Computed values

Q: What does r2SCAN+rVV10 on rescaled r2SCAN geometries give for S trapped at a vacancy of N in TaN in P-62m (remark: not checked against measurements; the small cell strains the interstitial, raising its energy)?
A: The log10 of the vacancy concentration per host atom required to trap 50% of the S at 100 °C is -54.0, the log10 of the vacancy concentration per host atom required to trap 50% of the S at 400 °C is -29.7 and the log10 of the vacancy concentration per host atom required to trap 50% of the S at 800 °C is -18.5.

Task: estimate the PBEsol on rescaled r2SCAN geometries result for the V_Rh–S complex in rhodium aluminide in Pm3̄m (remark: not checked against measurements; the small cell strains the interstitial, raising its energy).
Answer: log10 of the vacancy concentration per host atom required to trap 50% of the S at 100 °C -51.0, log10 of the vacancy concentration per host atom required to trap 50% of the S at 400 °C -28.7 and log10 of the vacancy concentration per host atom required to trap 50% of the S at 800 °C -18.4